| Formula | Symmetry | Functional | Highest phonon frequency [cm-1] | Mean phonon frequency [cm-1] | Debye temperature of the mean phonon frequency [K] | Widest phonon gap [cm-1] | Zero point energy [meV/atom] | Isochoric specific heat at 298 K [J/(g K)] |
|---|---|---|---|---|---|---|---|---|
| Mn1 O6 W1 Zn1 | P42nm | r²SCAN+U | 874 | 389 | 746 | 50 | 72.3 | 0.413 |
| S5 Sn4 | I4/m | r²SCAN+rVV10 | 226 | 129 | 248 | 0 | 24.0 | 0.340 |